Simulation summary

Task: estimate the r2SCAN result for Mn2FeAs2O8 (P2_1/c).
Answer: magnetic moment per atom 0.00 μB per atom